YZnGa (Imm2)
functional: r²SCAN
resistivity times mean free path along worst axis: 17.3 ×10⁻¹⁶ Ω m²

CaY3Pd12 (P4/mmm, tetragonal)
functional: r²SCAN
resistivity times mean free path along worst axis: 20.5 ×10⁻¹⁶ Ω m²

Zr3Rh2PdZn3 (P-62m)
functional: r²SCAN
resistivity times mean free path along worst axis: 21.2 ×10⁻¹⁶ Ω m²

Hf2Ni3Ag (P4mm, tetragonal)
functional: r²SCAN
resistivity times mean free path along worst axis: 24.8 ×10⁻¹⁶ Ω m²

Sr3ZnGa3 (C2/m, monoclinic)
functional: r²SCAN
resistivity times mean free path along worst axis: 43.5 ×10⁻¹⁶ Ω m²

Ta5Ga3 (I4/mcm)
functional: r²SCAN
resistivity times mean free path along worst axis: 33.2 ×10⁻¹⁶ Ω m²

NiFe2Se4 (C2/m, monoclinic)
functional: r²SCAN
resistivity times mean free path along worst axis: 134 ×10⁻¹⁶ Ω m²
spin polarisation of current: 39 %

Sc8NiZn2 (C2/m)
functional: r²SCAN
resistivity times mean free path along worst axis: 55.1 ×10⁻¹⁶ Ω m²

Y6PtBi2 (P-62m, hexagonal)
functional: r2SCAN+rVV10
resistivity times mean free path along worst axis: 72.1 ×10⁻¹⁶ Ω m²
spin polarisation of current: 68 %

Sr2AuIn6 (P-3m1, trigonal)
functional: r²SCAN
resistivity times mean free path along worst axis: 17.6 ×10⁻¹⁶ Ω m²

Pd3Au4Zn (C2/m, monoclinic)
functional: r²SCAN
resistivity times mean free path along worst axis: 18.1 ×10⁻¹⁶ Ω m²

La4BiSb2Te (P2/m, monoclinic)
functional: r2SCAN+rVV10
resistivity times mean free path along worst axis: 35.6 ×10⁻¹⁶ Ω m²